Compound  Symmetry  System  Functional  Ionization energy [eV]
tetragonal As4 Si1 Sn1 Zn2  I-4  (110) face, terminated by ZnSnAs2 over As, from the bulk band edges  HSE06  5.27